Computed values

[optB88-vdW//PBE0-D3(BJ)] gas-phase reaction CHCCHCHCHO → CHCCHCHCO + H: reaction enthalpy ΔrH at T = 298 K = 331.3 kJ/mol
[B2GP-PLYP-D3(BJ)//ωB97X-D3(BJ)] gas-phase dissociative ionization e⁻ + MgMe(OH) → MgMe⁺ + OH + 2 e⁻ (remark: not checked against measurements): thermodynamic threshold energy at 0 K = 11.31 eV